Simulation summary

At the transition-state theory on optB88-vdW//r²SCAN+rVV10 level, BCl3 adsorbed on dried amorphous SiO2 surface exposing strained Si sites (free OH density 1.4 nm⁻²) (simulation cell cross-section 1.45 nm²) (remark: not checked against measurements; one patch of a glass that a learned potential made; the slab has a lower form) shows an activation energy of non-dissociative desorption at 250 °C (Arrhenius) of 0.49 eV, a log10[k_des,mol (s⁻¹)] at 150 °C of 10.9, a log10[k_des,mol (s⁻¹)] at 250 °C of 12.0 and a log10[k_des,mol (s⁻¹)] at 350 °C of 12.8.
At the HSE06 (relaxed in HSE06) level, N on O's site in amorphous InGaZnO4 (cooled at 3 K/ps) (at an O site originally bonded to Zn at 1.97 Å, In at 2.10 Å, In at 2.27 Å, In at 2.45 Å) (remark: a learned potential made the glass; not checked against measurements, and a related check on crystals missed; one site in one model) shows a charge-state transition level (+/0) under the CBM of 0.90 eV, a charge-state transition level (0/-) under the CBM of 0.77 eV, a charge-state transition level (+/-) referenced to the VBM of 1.76 eV, a charge-state transition level (+/0) referenced to the VBM of 1.70 eV and a charge-state transition level (0/-) referenced to the VBM of 1.83 eV.